Simulation summary

[DFT (r2SCAN)] WRh₇ (Fm3̄m): D(E) averaged from about 0.4 eV below to about 0.4 eV above EF = 1.027 states/eV per atom
[DFT (r2SCAN)] CaMgBi, (100) surface slab, ~9 Å thick, indexed on the ordered crystal's axes, outermost Ca replaced by Sr: WF = 3.47 eV
[r²SCAN+SOC] Sc5ZrRu6 (C2/m), Ta substituting for Sc (site 3 of 3), 1 in 10: D(E) averaged from about 0.4 eV below to about 0.4 eV above EF = 0.656 states/eV per atom
[MACE-MPA-0 (machine-learned potential)] NaO (sodium peroxide) (Cmce): enthalpy of formation = -1.19 eV/atom [expt.: Na2O2 (P-62m): formation enthalpy = -510.9 kJ/mol (298 K)]
[OFR2] TiHfCN (P4mm), V substituting for Ti (next to 5 C and 1 N), 1 in 12 (remark: doubtful: it includes the strain energy of another functional's geometry): substitutional energy = 1.34 eV
[DFT (r2SCAN)] MgGa₂Se₂Te₂ (P1), point defect Ca_{Mg}, substitution level 1/5: substitutional energy = -0.96 eV
[r²SCANh] NaBaIrH₆ (F4̄3m), point defect Na_{Ir}×, 72-atom simulation cell: calculated max. energy gap near EF = 2.962 eV, calculated HOMO-LUMO gap = 0.696 eV, net spin magnetic moment per cell = 2 μB, largest atomic spin magnetic moment = 0.141 μB
[DFT (LDA)] Ga₃Al₂P₃Sb₂ (R3m), point defect Se_{Sb} (next to 4 Ga), substitution level 1/8 (remark: doubtful: it includes the strain energy of another functional's geometry): substitutional energy = -0.38 eV
[r²SCAN+D4] Na2HOBr (P21/m): enthalpy of formation = -1.65 eV/atom
[DFT (r2SCAN)] Ni₁₁AsSi₄ (Amm2), small pair separation: D(E) averaged from about 0.4 eV below to about 0.4 eV above EF = 0.648 states/eV per atom, defect–defect interaction energy (negative if attractive) = 0.200 eV
[TASK] W₂Co₃CuNi₂ (C2): calculated bandgap energy = 0.00 eV
[DFT (LDA)] GeAl₂O₄ (Ama2), point defect v_{Ge}×, 42-atom simulation cell, with respect to the elemental phases (remark: doubtful: it includes the strain energy of another functional's geometry): E_form = 5.08 eV
[DFT (LDA)] Mg₂Zn₅Te₇ (Imm2): calculated max. energy gap near EF = 1.287 eV, calculated HOMO-LUMO gap = 1.287 eV
[rev-vdW-DF2] CaRhAl₅ (P4/mmm), point defect Ga_{Al} (12-fold site), substitution level 1/20 (remark: doubtful): D(E) averaged from about 0.4 eV below to about 0.4 eV above EF = 0.346 states/eV per atom
[MGGAC] RuSeTe (P2₁/c): hole conductivity effective mass (directional harmonic mean) = 0.596 m0
[hybrid DFT (HSE06)] Ge₆S₃SeTe₂ (Pm), point defect v_{Ge}× (site 5 of 6), 24-atom simulation cell: calculated max. energy gap near EF = 0.722 eV, calculated HOMO-LUMO gap = 0.000 eV
[DFT (r2SCAN)] AgCu6In (P-6m2), neutral H interstitial, 24-atom cell: largest displacement magnitude among host-lattice atoms = 0.049 Å
[hybrid DFT (HSE06)] La₂Rh₃NiAs₄ (P4̄m2), point defect Ge_{As} (site 3 of 3), dopant: Ge, 6.25% (remark: doubtful: differences from other cells or methods may come from unequal k-meshes, smearings or other settings): D(E) averaged from about 0.4 eV below to about 0.4 eV above EF = 0.391 states/eV per atom
[DFT (r2SCAN)] Au₃In₅Sn, (010) surface slab, roughly 14 Å in thickness, a {110} face of the cubic parent, outermost indium substituted with silver: calculated bandgap energy = 0.00 eV
[hybrid DFT (HSE06)] Sc₄Sb₂PS (P2/m), point defect v_{Sc}× (next to 2 P, 1 S and 3 Sb), 32-atom simulation cell, with respect to the elemental phases (remark: doubtful: it includes the strain energy of another functional's geometry): E_form = 3.25 eV
[DFT-PBEsol] Hf₆NO (P3̄1c), point defect P_{N}, substitution level 1/4: substitutional energy = 2.53 eV
[DFT-PBEsol] FeNiAu₂ (P4mm), point defect v_{Ni}×, 32-atom simulation cell: D(E) averaged from about 0.4 eV below to about 0.4 eV above EF = 0.779 states/eV per atom, spin polarization near EF = -58.11 %, net spin magnetic moment per cell = 26.89 μB, largest atomic spin magnetic moment = 2.860 μB
[hybrid DFT (HSE06)] Hf₄ZrS₈Te₂, point defect v_{S}× (site 2 of 4) in a sheet, 30-atom simulation cell: E_vac − E_CBM = 4.57 eV
[optPBE-vdW] Ca2Ir3PdGe4 (P-4m2), neutral Ge interstitial, 30-atom cell, from the pure elements (remark: doubtful: it includes the strain energy of another functional's geometry): E_form = 2.64 eV
[DFT (r2SCAN)] NiVO₄ (C2/m), (0 0 1) slab, 12.0 Å thick film: average nearest-neighbor distance = 1.760 Å, slab thickness d between the centres of the outermost atoms = 10.66 Å, shortest interatomic distance = 1.622 Å
[DFT-PBEsol] Zr₂InAl (I4̄m2), (1 0 0) slab, 6.2 Å thick film: WF = 3.84 eV
[hybrid DFT (HSE06)] SnGeBi₄Te₈, point defect Sb_{Bi} (site 1 of 2) in a sheet, dopant: Sb, 12.5%: ionization potential = 5.18 eV
[r²SCAN+SOC] TaSi₂C₃ (Cm), point defect Ta_{Si}× (site 3 of 4), 36-atom simulation cell, with respect to the elemental phases (remark: doubtful: it includes the strain energy of another functional's geometry): E_form = 0.52 eV
[DFT (r2SCAN)] Fe2Co2Al7 (C2/m), (100) surface, 8.9 Å film: E_surf = 2.21 J m-2
[hybrid DFT (HSE06)] Ta₂NbW₅ (Pmm2), point defect W_{Ta}× (12-fold site), 32-atom simulation cell: D(E) averaged from about 0.4 eV below to about 0.4 eV above EF = 0.615 states/eV per atom
[DFT (r2SCAN)] ThSb (thorium monoantimonide), (110) surface slab, roughly 11 Å in thickness, outermost Th sites occupied by Ce: D(E) averaged from about 0.2 eV below to about 0.2 eV above EF = 0.747 states/eV per atom, spin polarization near EF = 53.56 %, largest atomic spin magnetic moment = 1.155 μB
[AM05] MgCuAs (P3m1), (112̄0) slab, 6.2 Å thick film: E_vac − E_CBM = 4.06 eV